{"compound": "W2MoTeO12", "space_group": "P1", "method": "MACE-MPA-0 (machine-learned potential)", "remark": "doubtful: the cell and its end members may not have kept one structure", "excess enthalpy over a mechanical mixture of P21 WMoO₆ and P21 WTeO₆ [meV atom⁻¹]": -3.683}